First-principles data

1. Nb4Ru [C2/m], (100) surface, 12.9 Å film: HSE03+SOC computed bandgap energy 0.00 eV
2. Cr4Ni [Fmmm], (010) surface, 7.7 Å film: HSE06 hybrid DFT computed bandgap energy 0.00 eV
3. tetragonal NaHgPS4(100) surface [I-4, No. 82], 9.5 Å thick layer: HISS (remark: doubtful: the cells may differ in a second way, such as a distortion that only some of them made, so their differences needn't come from the stated change) computed bandgap energy 4.02 eV
4. HfZrMoSi2 [Cmmm]: HISS computed bandgap energy 0.00 eV
5. SrMgTiPt2 [I-4m2], (100) surface, 8.5 Å film: r2SCAN meta-GGA computed bandgap energy 0.00 eV
6. monoclinic Rh3Pt7 [C2/m, No. 12]: HSE06 hybrid DFT computed bandgap energy 0.00 eV
7. SrSe [P63/mmc]: HSE06 hybrid DFT computed bandgap energy 2.67 eV [observed: SrSe (phase not stated): band gap = 3.81 eV (2 K, indirect, X-Γ)]
8. tetragonal CaY4Rh5(110) surface [P4/mmm, No. 123], 7.2 Å thick layer: HSE06 hybrid DFT computed bandgap energy 0.00 eV